gas-phase reaction Ta(CH₃)₃Cl₂ + PH₃ → Ta(CH₃)₃(PH₂)Cl + HCl by ωB97M-V//ωB97X-D3(BJ) → Eckart tunneling coefficient of the highest-lying transition state at 100 °C 0.98, Eckart tunneling coefficient of the highest-lying transition state at 200 °C 0.98, Eckart tunneling coefficient of the highest-lying transition state at 300 °C 0.97, Eckart tunneling coefficient of the highest-lying transition state at 400 °C 0.97
abstraction Al(C₂H₅)₃(g) + CF₃(g) → Al(CH₃CH)(C₂H₅)₂(g) + CHF₃(g) by ωB97M-V//ωB97X-D3(BJ) → Eckart tunneling coefficient of the highest-lying transition state at 100 °C 2.2, Eckart tunneling coefficient of the highest-lying transition state at 200 °C 1.6, Eckart tunneling coefficient of the highest-lying transition state at 300 °C 1.4, Eckart tunneling coefficient of the highest-lying transition state at 400 °C 1.3
the gas-phase protolysis SnCl4 + CH3C(O)OH → Sn(CH3C(O)O)Cl3 + HCl by ωB97M-V//ωB97X-D3(BJ) → Eckart tunneling coefficient of the highest-lying transition state at 100 °C 1, Eckart tunneling coefficient of the highest-lying transition state at 200 °C 1, Eckart tunneling coefficient of the highest-lying transition state at 300 °C 1, Eckart tunneling coefficient of the highest-lying transition state at 400 °C 1
gas-phase ligand exchange between GaH₂(C₂H₅) and SiH₄ to form GaH₃ and SiH₃CH₂CH₃ by ωB97M-V//ωB97X-D3(BJ) → Eckart tunneling coefficient of the highest-lying transition state at 100 °C 1.1, Eckart tunneling coefficient of the highest-lying transition state at 200 °C 1.1, Eckart tunneling coefficient of the highest-lying transition state at 300 °C 1, Eckart tunneling coefficient of the highest-lying transition state at 400 °C 1
gas-phase ligand exchange between BBr₂CH₂CH₃ and Zn(C₂H₅)₂ to form BBr(CH₂CH₃)₂ and Zn(C₂H₅)Br by ωB97M-V//ωB97X-D3(BJ) → Eckart tunneling coefficient of the highest-lying transition state at 100 °C 1, Eckart tunneling coefficient of the highest-lying transition state at 200 °C 1, Eckart tunneling coefficient of the highest-lying transition state at 300 °C 1, Eckart tunneling coefficient of the highest-lying transition state at 400 °C 1
gas-phase ligand exchange Mo((CH3)3CN)2(N(CH3)2)2 + SiH2Cl2 → MoH((CH3)3CN)2(N(CH3)2) + SiHCl2N(CH3)2 by ωB97M-V//ωB97X-D3(BJ) → Eckart tunneling coefficient of the highest-lying transition state at 100 °C 1, Eckart tunneling coefficient of the highest-lying transition state at 200 °C 1, Eckart tunneling coefficient of the highest-lying transition state at 300 °C 1, Eckart tunneling coefficient of the highest-lying transition state at 400 °C 1
gas-phase reaction BCl₂F + HF → BClF₂ + HCl by ωB97M-V//ωB97X-D3(BJ) → Eckart tunneling coefficient of the highest-lying transition state at 100 °C 1.8, Eckart tunneling coefficient of the highest-lying transition state at 200 °C 1.4, Eckart tunneling coefficient of the highest-lying transition state at 300 °C 1.3, Eckart tunneling coefficient of the highest-lying transition state at 400 °C 1.2
Ir(Me-amd)(CO)₂ + Cl → Ir(CH₃NC(CH₂)NCH₃)(CO)₂ + HCl in the gas phase, Me-amd: N,N'-dimethylacetamidinate by ωB97M-V//ωB97X-D3(BJ) → Eckart tunneling coefficient of the highest-lying transition state at 100 °C 1, Eckart tunneling coefficient of the highest-lying transition state at 200 °C 1, Eckart tunneling coefficient of the highest-lying transition state at 300 °C 1, Eckart tunneling coefficient of the highest-lying transition state at 400 °C 1
protonolysis reaction ReF₆ + CH₃CH(CH₃)OH → Re(CH₃CH(CH₃)O)F₅ + HF in the gas phase by ωB97M-V//ωB97X-D3(BJ) → Eckart tunneling coefficient of the highest-lying transition state at 100 °C 1.1, Eckart tunneling coefficient of the highest-lying transition state at 200 °C 1.1, Eckart tunneling coefficient of the highest-lying transition state at 300 °C 1.1, Eckart tunneling coefficient of the highest-lying transition state at 400 °C 1
the gas-phase ligand exchange Ni(EtCp)2 + AlCl3 → Ni(EtCp)Cl + Al(EtCp)Cl2 by ωB97M-V//ωB97X-D3(BJ) → Eckart tunneling coefficient of the highest-lying transition state at 100 °C 1, Eckart tunneling coefficient of the highest-lying transition state at 200 °C 1, Eckart tunneling coefficient of the highest-lying transition state at 300 °C 1, Eckart tunneling coefficient of the highest-lying transition state at 400 °C 1
gas-phase oxidative addition Ru(acac)2(CO) + CH3CH2I → Ru(C2H5)(acac)2I(CO), acac: acetylacetonate by ωB97M-V//ωB97X-D3(BJ) → Eckart tunneling coefficient of the highest-lying transition state at 100 °C 1, Eckart tunneling coefficient of the highest-lying transition state at 200 °C 1, Eckart tunneling coefficient of the highest-lying transition state at 300 °C 1, Eckart tunneling coefficient of the highest-lying transition state at 400 °C 1
gas-phase protolysis TaH3Cp2 + CH3OH → TaH3(CH3O)Cp + CpH by ωB97M-V//ωB97X-D3(BJ) → Eckart tunneling coefficient of the highest-lying transition state at 100 °C 2.2, Eckart tunneling coefficient of the highest-lying transition state at 200 °C 1.6, Eckart tunneling coefficient of the highest-lying transition state at 300 °C 1.4, Eckart tunneling coefficient of the highest-lying transition state at 400 °C 1.3
gas-phase WOF₄ + (CH₃)₂NNH₂ ⟶ WO(CH₃N(CH₃)NH)F₃ + HF by ωB97M-V//ωB97X-D3(BJ) → Eckart tunneling coefficient of the highest-lying transition state at 100 °C 1, Eckart tunneling coefficient of the highest-lying transition state at 200 °C 1, Eckart tunneling coefficient of the highest-lying transition state at 300 °C 1, Eckart tunneling coefficient of the highest-lying transition state at 400 °C 1
Mo(CO)₅ + H₂S → MoH(SH)(CO)₅ (gas phase, oxidative addition) by ωB97M-V//ωB97X-D3(BJ) → Eckart tunneling coefficient of the highest-lying transition state at 100 °C 1, Eckart tunneling coefficient of the highest-lying transition state at 200 °C 1, Eckart tunneling coefficient of the highest-lying transition state at 300 °C 1, Eckart tunneling coefficient of the highest-lying transition state at 400 °C 1
gas-phase ligand exchange between MoI₄ and SiH₂Cl₂ to form MoHI₃ and SiHCl₂I by ωB97M-V//ωB97X-D3(BJ) (ωB97X-V for some structures) → Eckart tunneling coefficient of the highest-lying transition state at 100 °C 1, Eckart tunneling coefficient of the highest-lying transition state at 200 °C 1, Eckart tunneling coefficient of the highest-lying transition state at 300 °C 1, Eckart tunneling coefficient of the highest-lying transition state at 400 °C 1
insertion reaction SiH(CH₃)₃ + SiHCl → CH₃SiH(CH₃)SiHClCH₃ in the gas phase by ωB97M-V//ωB97X-D3(BJ) → Eckart tunneling coefficient of the highest-lying transition state at 100 °C 1.1, Eckart tunneling coefficient of the highest-lying transition state at 200 °C 1.1, Eckart tunneling coefficient of the highest-lying transition state at 300 °C 1, Eckart tunneling coefficient of the highest-lying transition state at 400 °C 1